Calculated properties

At the GGA-PBE level, D011 nickel trialuminide shows an enthalpy of formation of -0.42 eV per atom. Experimentally, it has a formation enthalpy of -36 kcal/mol (orthorhombic, 298 K).
According to GGA-PBEsol, a neutral Bi-on-Sb antisite in Li6SbBi (R-3m) (under -0.5% of biaxial strain in the (0001) plane ({111} on the underlying cubic axes), 32-atom cell) has an avg. 1NN radial relaxation around the defect (+ outward, − inward) of 0.027 Å and a maximum host-atom displacement Δr_max of 0.028 Å.
According to DFT-LDA, titanium monosilicide (TiSi) (Cmmm) (remark: doubtful: it includes the strain energy of another functional's geometry) has an enthalpy of formation of -0.63 eV per atom. When TiSi (orthorhombic, Pnma) is measured, the formation enthalpy is -39.2 kcal/mol.
According to r²SCAN, LaScNb2O8 (I-4) has a mh* (harmonic average over directions) of 1.741 m_e.